DFT results

compound	space group	case	functional	small-strain longitudinal modulus [GPa]
cadmium telluride	No. 216	in uniaxial strain normal to (111), lateral lattice held	DFT (r2SCAN)	67
InAs	F-43m	in uniaxial strain normal to (110), lateral lattice held	DFT (r2SCAN)	102
zirconium nitride	No. 225	in uniaxial strain normal to (110), lateral lattice held	DFT (r2SCAN)	459